FeSi-type ReSi (geometry optimized at the r²SCAN level) was studied in HSE06 + Boltzmann transport with a constant mean free path (remark: not checked against measurements), where its Δρ_⊥/ρ_0 (orbital, averaged over three axes, Bλ = 100 T·nm) equals 0.40 %, its Δρ_⊥/ρ_0 (orbital, averaged over three axes, Bλ = 1000 T·nm) equals 23 %, its orbital Δρ_∥/ρ_0 averaged over three axes at Bℓ = 100 T·nm equals 0.14 % and its orbital Δρ_∥/ρ_0 averaged over three axes at Bℓ = 1000 T·nm equals 7.3 %.
Within DFT-HSE06, Be on Ga's site next to a vacancy of Ga in β-Ga2O3 [C2/m] (in the lowest form on its migration path) (remark: the pair may not be bound; a rival form or path lies close; not checked against measurements) is found to have a min eig(P_ij), elastic dipole tensor, q = -4, E_F − E_VBM = 0 (positive for expansion) of -4.2 eV, a middle of the three eigenvalues of the elastic dipole P, charge state q = -4, Fermi level pinned at the VBM, P > 0 for expansion of -2.4 eV and an elastic dipole tensor, max. principal value (q = -4, E_F at VBM, > 0 for expansion) of 0.7 eV.